DFT results

Crystal & System & Functional & Remark & Result \\
\hline
clean copper (111) surface & reaction Hf(NMe2)4 → C8H23HfN4* + H* (by C-H scission; Hf(NMe2)4 = tetrakis(dimethylamido)hafnium) at a full inhibitor layer of trichloro(propyl)silane (bound by Si(nPr)Cl3 → SiC3H7Cl2* + Cl*; 2.0 per nm²), 1.48 nm² supercell, gas pressure 10 Pa & transition-state theory on r2SCAN+rVV10 & not checked against measurements; an unconfirmed saddle; assumes that the H is carried off; the inhibitors move aside, over an unknown barrier; with estimated vibrations & log10(net TOF / s⁻¹) at 150 °C, without competing reactions -2.9; log10(net TOF / s⁻¹) at 250 °C, without competing reactions -3.4; log10(net TOF / s⁻¹) at 350 °C, without competing reactions -3.7 \\
bare Ru(0001) & reaction RuO4 → RuO3* + O* at a full inhibitor layer of (dimethylamino)trimethylsilane (bound by SiMe3(NMe2) → SiC5H14N* + ½ H2; 1.9 per nm²), less one molecule per cell,, 1.57 nm² cell, gas at 10 Pa & transition-state theory on rev-vdW-DF2//r2SCAN+rVV10 & not checked against measurements; an unconfirmed saddle; its electronic state is in doubt; with estimated vibrations & log10(net TOF / s⁻¹) at 150 °C, without competing reactions 4.3; log10(net TOF / s⁻¹) at 250 °C, without competing reactions 4.3; log10(net TOF / s⁻¹) at 350 °C, without competing reactions 4.2 \\
bare W(110) & reaction [C2H3O2]* + Hf(MeCp)2Me(OMe) → Me* + [C2H3O2]Hf(MeCp)2(OMe)* (Hf(MeCp)2Me(OMe) = methoxo(methyl)bis(methylcyclopentadienyl)hafnium) at a full inhibitor layer of acetic acid (bound by AcOH → C2H3O2* + ½ H2; 7.4 per nm²), 1.48 nm² cell, gas at 10 Pa & transition-state theory on optB88-vdW//r2SCAN+rVV10 & not checked against measurements; from a constrained structure, not a true saddle; its electronic state is in doubt; the final products' energy is unknown; with estimated vibrations & log10(net TOF / s⁻¹) at 150 °C, without competing reactions -76.6; log10(net TOF / s⁻¹) at 250 °C, without competing reactions -62.9; log10(net TOF / s⁻¹) at 350 °C, without competing reactions -53.7 \\
amorphous SiO2 with 4.1 OH per nm² & reaction O-[C6H15Si]* + MoO2Cl2 → O-MoOCl2(O[C6H15Si])* at a full inhibitor layer of butyl(dimethylamino)dimethylsilane (bound by SiMe2(nBu)(NMe2) + H* → SiC6H15* + C2H7N; 2.1 per nm²), less one molecule per cell,, 1.45 nm² cell, gas at 10 Pa & transition-state theory on HSE06-D3(BJ)//r2SCAN+rVV10 & not checked against measurements; an unconfirmed saddle; one patch of a glass that a learned potential made; the product can fall back, so it assumes a further step that takes 1 s; the slab has a lower form; with estimated vibrations & log10(net TOF / s⁻¹) at 250 °C, without competing reactions -8.7; log10(net TOF / s⁻¹) at 400 °C, without competing reactions -9.0; log10(net TOF / s⁻¹) at 550 °C, without competing reactions -9.9 \\
a-Ta$_{2}$O$_{5}$ with a surface OH coverage of 4.7 per nm² & reaction O-H* + MoO2Br2 → O-MoOBr2(OH)*, 1.27 nm² supercell, gas pressure 10 Pa & transition-state theory on rev-vdW-DF2//r2SCAN+rVV10 & this method missed its lab check on sticking probabilities; a higher saddle may lie on the way; includes a surface proton's move; one patch of a glass that a learned potential made; other bonds change too; the product can fall back, so it assumes a further step that takes 1 s; the slab has a lower form; with estimated vibrations & log10(net TOF / s⁻¹) at 150 °C, without competing reactions 0.1; log10(net TOF / s⁻¹) at 250 °C, without competing reactions -2.1; log10(net TOF / s⁻¹) at 350 °C, without competing reactions -4.1; log10(net TOF / s⁻¹) at 450 °C, without competing reactions -5.5 \\
amorphous HfO2 with 6.7 OH per nm² & reaction Ru(tmm)(CO)3 → Ru(tmm)(CO)2* + CO (Ru(tmm)(CO)3 = tricarbonyl(trimethylenemethane)ruthenium) at a full inhibitor layer of aniline (bound by aniline + OH* → C6H6N* + H2O; 4.2 per nm²), less one molecule per cell,, 1.19 nm² cell, gas at 10 Pa & transition-state theory on ωB97M-V//r2SCAN+rVV10 & not checked against measurements; from a constrained structure, not a true saddle; one patch of a glass that a learned potential made; with estimated vibrations & log10(net TOF / s⁻¹) at 150 °C, without competing reactions -18.6; log10(net TOF / s⁻¹) at 250 °C, without competing reactions -15.1; log10(net TOF / s⁻¹) at 350 °C, without competing reactions -12.7 \\
bare Mo(110) & reaction MoCl5 → MoCl4* + Cl* at a full inhibitor layer of methanethiol (bound by MeSH → CH3S* + ½ H2; 7.8 per nm²), less one molecule per cell,, 1.54 nm² cell, gas at 10 Pa & transition-state theory on r2SCAN+rVV10 & not checked against measurements; each molecule is taken to wait as the bound ion; from a constrained structure, not a true saddle; the adsorbed precursor is ionized, so this holds only at about one per cell; the inhibitors move aside, over an unknown barrier; the product can fall back, so it assumes a further step that takes 1 s; with estimated vibrations & log10(net TOF / s⁻¹) at 250 °C, without competing reactions -8.2; log10(net TOF / s⁻¹) at 400 °C, without competing reactions -6.6; log10(net TOF / s⁻¹) at 550 °C, without competing reactions -5.6 \\
a-TiO$_{2}$ with a surface OH coverage of 4.1 per nm² & reaction O-[C4H12NSi]* + HfCl4 → O-HfCl3* + [C4H12NSi]Cl* at a full inhibitor layer of bis(dimethylamino)dimethylsilane (bound by SiMe2(NMe2)2 + H* → SiC4H12N* + C2H7N; 2.0 per nm²), 1.46 nm² supercell, gas pressure 10 Pa & transition-state theory on optB88-vdW//r2SCAN+rVV10 & not checked against measurements; one patch of a glass that a learned potential made; the product can fall back, so it assumes a further step that takes 1 s; with estimated vibrations & log10(net TOF / s⁻¹) at 150 °C, without competing reactions -4.5; log10(net TOF / s⁻¹) at 250 °C, without competing reactions -5.6; log10(net TOF / s⁻¹) at 350 °C, without competing reactions -6.9 \\
bare TiN(100) slab & reaction [C5H7O2]* + Mo(C6H6)2 → [C5H7O2]Mo(C6H6)* + C6H6 at a full inhibitor layer of acetylacetone (enol) (bound by Hacac → C5H7O2* + ½ H2; 3.4 per nm²), less one molecule per cell,, 1.78 nm² supercell, gas pressure 10 Pa & transition-state theory on optB88-vdW//r2SCAN+rVV10 & not checked against measurements; a structure isn't fully relaxed; from a constrained structure, not a true saddle; its electronic state is in doubt; the top may be a constrained point on the way into the layer; with estimated vibrations & log10(net TOF / s⁻¹) at 150 °C, without competing reactions -12.3; log10(net TOF / s⁻¹) at 250 °C, without competing reactions -10.0; log10(net TOF / s⁻¹) at 350 °C, without competing reactions -8.3 \\
a-Si$_{3}$N$_{4}$ surface bearing 4.3 NH$_{2}$ groups and 4.3 NH groups per nm² & reaction [CHO2]* + HfCl4 → Cl* + [CHO2]HfCl3 at a full inhibitor layer of HCOOH (bound by HCOOH + NH2* → CHO2* + NH3; 4.3 per nm²), less one molecule per cell,, 1.16 nm² supercell, gas pressure 10 Pa & transition-state theory on ωB97M-V//r2SCAN+rVV10 & not checked against measurements; an unconfirmed saddle; its edge-sharing tetrahedra may be unusually reactive; one patch of a glass that a learned potential made; the slab has a lower form; with estimated vibrations & log10(net TOF / s⁻¹) at 150 °C, without competing reactions -5.2; log10(net TOF / s⁻¹) at 250 °C, without competing reactions -0.6; log10(net TOF / s⁻¹) at 350 °C, without competing reactions 2.0 \\
a-Al$_{2}$O$_{3}$ with a surface OH coverage of 7.2 per nm² & reaction O-H* + Ru(tmm)(CO)3 → O-Ru(CO)3(tmm·H)* (Ru(tmm)(CO)3 = tricarbonyl(trimethylenemethane)ruthenium) at a full inhibitor layer of bis(dimethylamino)dimethylsilane (bound by SiMe2(NMe2)2 + H* → SiC4H12N* + C2H7N; 1.8 per nm²), 1.11 nm² supercell, gas pressure 10 Pa & transition-state theory on rev-vdW-DF2//r2SCAN+rVV10 & not checked against measurements; an unconfirmed saddle; one patch of a glass that a learned potential made; the product can fall back, so it assumes a further step that takes 1 s; the slab has a lower form; with estimated vibrations & log10(net TOF / s⁻¹) at 150 °C, without competing reactions -26.0; log10(net TOF / s⁻¹) at 250 °C, without competing reactions -23.7; log10(net TOF / s⁻¹) at 350 °C, without competing reactions -22.2 \\
AlN(0001) fully covered by NH$_{2}$ and NH$_{3}$ in a 3:1 ratio, one per top Al site & reaction N-H* + RuCpEt(CO)2 → N-Ru(C5H5)(CO)2* + C2H6 (RuCpEt(CO)2 = dicarbonyl(cyclopentadienyl)(ethyl)ruthenium), 1.00 nm² supercell, gas pressure 10 Pa & transition-state theory on HSE06-D3(BJ)//r2SCAN+rVV10 & r2SCAN+rVV10 missed its lab check on sticking probabilities; a lower path may exist; the polar slab has an unscreened field; with estimated vibrations & log10(net TOF / s⁻¹) at 150 °C, without competing reactions -27.5; log10(net TOF / s⁻¹) at 250 °C, without competing reactions -22.2; log10(net TOF / s⁻¹) at 350 °C, without competing reactions -18.7; log10(net TOF / s⁻¹) at 450 °C, without competing reactions -16.0 \\
clean (001) surface of C54-type TiSi$_{2}$ & reaction MoO2Cl2 → MoO2Cl* + Cl*, 1.57 nm² supercell, gas pressure 10 Pa & transition-state theory on rev-vdW-DF2//r2SCAN+rVV10 & this method missed its lab check on sticking probabilities; no saddle was found; other bonds change too; the product can fall back, so it assumes a further step that takes 1 s; the slab has a lower form & log10(net TOF / s⁻¹) at 150 °C, without competing reactions 0.2; log10(net TOF / s⁻¹) at 250 °C, without competing reactions 0.3; log10(net TOF / s⁻¹) at 350 °C, without competing reactions 0.4; log10(net TOF / s⁻¹) at 450 °C, without competing reactions 0.5 \\
hydroxylated monoclinic ZrO$_{2}$ ($\bar{1}$11) surface with a bridging OH density of 4.5 nm⁻² & reaction EtOH → OEt* + H* (by O-H scission; EtOH = ethanol), 1.33 nm² supercell, gas pressure 10 Pa & transition-state theory on HSE06-D3(BJ)//r2SCAN+rVV10 & r2SCAN+rVV10 missed its lab check on sticking probabilities; a lower path may exist; includes a rearrangement of the surface; the product can fall back, so it assumes a further step that takes 1 s; with estimated vibrations & log10(net TOF / s⁻¹) at 150 °C, without competing reactions -3.3; log10(net TOF / s⁻¹) at 250 °C, without competing reactions -2.7; log10(net TOF / s⁻¹) at 350 °C, without competing reactions -3.7; log10(net TOF / s⁻¹) at 450 °C, without competing reactions -4.8 \\
clean platinum (111) surface & reaction Hf(NMe2)4 → Hf(NMe2)3* + NMe2* (Hf(NMe2)4 = tetrakis(dimethylamido)hafnium) at a full inhibitor layer of trimethoxy(propyl)silane (bound by Si(nPr)(OMe)3 → SiC6H15O3* + ½ H2; 1.8 per nm²), 1.67 nm² supercell, gas pressure 10 Pa & transition-state theory on r2SCAN+rVV10 & not checked against measurements; an unconfirmed saddle; the product can fall back, so it assumes a further step that takes 1 s; with estimated vibrations & log10(net TOF / s⁻¹) at 150 °C, without competing reactions -12.1; log10(net TOF / s⁻¹) at 250 °C, without competing reactions -13.3; log10(net TOF / s⁻¹) at 350 °C, without competing reactions -14.1 \\
dimerized (100) face of Si$_{0.5}$Ge$_{0.5}$ (2×1 reconstruction, every dimer atom singly H-terminated) & reaction Ge-H* + Ge2H6 → Ge-GeH2(GeH3)* + H2, 1.22 nm² supercell, gas pressure 10 Pa & transition-state theory on optB88-vdW//r2SCAN+rVV10 & r2SCAN+rVV10 missed its lab check on sticking probabilities; a lower path may exist; one random arrangement of the alloy & log10(net TOF / s⁻¹) at 150 °C, without competing reactions -15.5; log10(net TOF / s⁻¹) at 250 °C, without competing reactions -12.4; log10(net TOF / s⁻¹) at 350 °C, without competing reactions -10.3; log10(net TOF / s⁻¹) at 450 °C, without competing reactions -8.7 \\